Computed values

crystal  space group  system  theory  result  lab value
Bi2SbS4  Imma  -  GGA-PBEsol  average volume per atom 26 Å³ per atom  -
MgLaAgGa2  I-4m2  -  PET-MAD-S 1.6 (machine-learned potential)  average volume per atom 22 Å³ per atom  -
Y2RuCo3  R-3m  -  PBEsol+DMFT  maximum long-time d-shell magnetic moment in the paramagnetic phase 0.383 μB; largest instantaneous d-shell magnetic moment 1.514 μB; QP mass enhancement 1.566  -
Pt5ZnAl2  Cmmm  -  GGA-PBEsol  E_f -0.8 eV atom⁻¹  -
NiAlCl6  C2/m  -  HSEsol  net magnetization 0.1 Bohr magnetons per atom  -
PdAu4Ag3  I4/mmm  biaxially strained by +2.4% in the (001) plane  r²SCAN  electronic DOS in a window of about ±0.2 eV centered on the Fermi energy 0.270 states/eV per atom; ΔE vs. the undeformed cell 3.629 meV per atom; average in-plane normal stress (+ tensile, − compressive) 1.279 GPa  -
InAl5As4P2  P3m1  -  HSE  theoretical energy band gap 2.2 eV  -
L12 TiIr3  -  -  GGA-PBEsol  theoretical energy band gap 0.0 eV  -
K2BaPtO4  I-4m2  biaxially strained by -2% in the (001) plane  SevenNet-0 (machine-learned potential)  average volume per atom 18 Å³ per atom  -
UNi2P2  I4/mmm  +1.5% axial strain in the [110] direction  HSE  theoretical energy band gap 0.0 eV  -
In3Au2Co2Sb3  P3m1  -  WC  electronic DOS in a window of about ±0.2 eV centered on the Fermi energy 0.585 states/eV per atom  -
Sr2Cu2Al  R-3m  biaxially strained by +2.4% in the (0001) plane  OFR2  electronic DOS in a window of about ±0.2 eV centered on the Fermi energy 0.687 states/eV per atom  -
Co7Ni5  Pmm2  +3% axial strain in the [001] direction  rev-vdW-DF2  electronic DOS in a window of about ±0.4 eV centered on the Fermi energy 1.199 states/eV per atom; spin polarization P close to the Fermi level -60.69 %; highest spin magnetic moment among all atomic sites 1.626 μB  -
CsY5S8  C2/m  -  r²SCAN  theoretical density 3.601 g/cc; average nearest-neighbor distance 2.756 Å; lattice parameter a 20.40 Å; cell length b 4.000 Å; lattice parameter c 9.721 Å; angle between the a and c axes of the conventional cell 104.2 °  -
Zr2Nb2Ta4SiGe3  I4mm  -  GGA-PBEsol  theoretical energy band gap 0.0 eV  -
Co2NiAgAl4  Pmm2  keeping the Co2NiCuAl4 lattice  DFT-LDA  electronic DOS in a window of about ±0.2 eV centered on the Fermi energy 0.434 states/eV per atom  -
brookite titania  Pbca  uniaxially strained by +1.5% along [100], zero transverse strain  GGA-PBEsol  direction-averaged hole mass mh (harmonic mean) 1.526 m0; ΔE vs. the undeformed cell 2.162 meV per atom; longitudinal stress in uniaxial tension (+) or compression (−) 4.510 GPa  unstrained TiO2 (anatase, I41/amd): hole mass 0.8 m_e
BaScIn2O6  R-3  -  GGA-PBEsol  electronic DOS in a window of about ±0.2 eV centered on the Fermi energy 1.024 states/eV per atom  -
Zr2Sn2S7Se  Cm  -  r²SCAN  lattice parameter a 12.89 Å; cell length b 7.441 Å; lattice parameter c 7.343 Å; theoretical density 4.121 g/cc; average nearest-neighbor distance 2.555 Å; angle between the a and c axes of the conventional cell 124.2 °  -
Co3Mn2Pd2Ni  P-4m2  -  WC  net magnetization 1.5 Bohr magnetons per atom  -
ZrNi2Si2  I4/mmm  strained +2.25% in shear between [100] and [001]  r²SCAN  average nearest-neighbor distance 2.369 Å; shortest Si–neighbor distance in the first coordination shell 2.242 Å; d_max from Si to its first coordination shell 2.327 Å  -
CoGaGe  P4/nmm  -2.4% biaxial strain in the (001) plane  PBEsol+DMFT  maximum long-time d-shell magnetic moment in the paramagnetic phase 0.242 μB; largest instantaneous d-shell magnetic moment 1.364 μB; QP mass enhancement 1.413  -
Mg3STe2  Imm2  -  GGA-PBEsol  me* 0.20 m0  -
Ni2AgCu3  P4/mmm  -  PET-OMat-S (machine-learned potential)  E_f 0.1 eV atom⁻¹  -